DFT results

Task: estimate the r2SCAN result for K2BaW2O8 in R-3m.
Answer: highest Γ-point phonon frequency of the simulation cell 950.5 1/cm

Task: estimate the HSE06 result for Mg2Hg2RhNi in C2.
Answer: mean atomic volume 19 A^3/atom

Q: What does PBEsol give for CrRh2 in C2/m?
A: The lattice parameter a is 4.519 angstrom, the cell length b is 8.001 angstrom, the cell parameter along the c axis is 2.629 angstrom, the ρ is 11.07 g/cm^3, the mean nearest-neighbor separation is 2.599 angstrom and the conventional-cell β is 125.6 degrees.

Q: What does r2SCAN+SOC give for Mg2Pt5Cu in I4/mmm?
A: The density of electronic states g(E) within roughly 0.2 eV on either side of the Fermi level is 0.562 states/eV per atom.

Task: estimate the PBEsol result for Zn2SnSiSb3P in P1.
Answer: formation energy per atom 0.0 eV atom⁻¹

Q: What does PBEsol+U give for TmBi2O4Br in P4/mmm ((001)-plane biaxial strain: +1.5%)?
A: The largest single-site spin moment (m_max) is 1.953 μB and the average in-plane normal stress (+ tensile, − compressive) is 3.453 GPa.

Task: estimate the LDA result for InGaS2 in R3m.
Answer: hole effective mass (harmonic mean over directions) 0.264 m_e, VRH shear modulus G 21.59 GPa, Hill Young's modulus E_H 54.36 GPa, elastic stiffness c11 97.33 GPa and elastic stiffness c12 30.15 GPa

Task: estimate the HISS+SOC result for Ca2Pd in I4/mcm.
Answer: density of electronic states g(E) within roughly 0.2 eV on either side of the Fermi level 0.428 states/eV per atom

Task: estimate the PBEsol+U result for Sr3Zn3BiAs2H3 in R3 (at 10 GPa).
Answer: calculated bandgap energy 0.9 eV

Task: estimate the LAK result for Ni3Pd in Pm-3m (fixed Ni3Fe cell).
Answer: density of electronic states g(E) within roughly 0.2 eV on either side of the Fermi level 1.127 states/eV per atom, mean Fermi velocity ⟨v_F⟩ 3.080 10⁵ m/s, near-E_F spin polarization -76.15 % and largest single-site spin moment (m_max) 0.917 μB

Task: estimate the SevenNet-l3i5 (machine-learned potential) result for L12 CrNi3 in Pm-3m (remark: without LO-TO splitting).
Answer: highest optical phonon frequency at Γ 285 1/cm

Q: What does optB86b-vdW give for Ti4Co7Ni in P2/m (at 10 GPa)?
A: The density of electronic states g(E) within roughly 0.4 eV on either side of the Fermi level is 1.334 states/eV per atom.